Calculated properties

r2SCAN gives Sn3W(PO4)6 (R3) a per-atom electron population of the occupied Sn(5s) states of 0.6, a Sn 5s-band center vs. VBM (occupied states) of -8.41 eV, a per-atom electron population of the occupied Sn(5p) states of 0.9, a Sn 5p-band center vs. VBM (occupied states) of -5.67 eV, a per-atom electron population of the occupied W(5d) states of 3.1 and a W 5d-band center vs. VBM (occupied states) of -5.36 eV.

r2SCAN predicts that Sc5Pt2Au2 (Cmce) has a per-atom electron population of the occupied Sc(3d) states of 1.8, a scandium 3d band centre (filled states only, Fermi level at zero) of -2.24 eV, a per-atom electron population of the occupied Pt(5d) states of 9.0, a platinum 5d band centre (filled states only, Fermi level at zero) of -3.91 eV, a per-atom electron population of the occupied Au(5d) states of 9.6 and a gold 5d band centre (filled states only, Fermi level at zero) of -5.21 eV.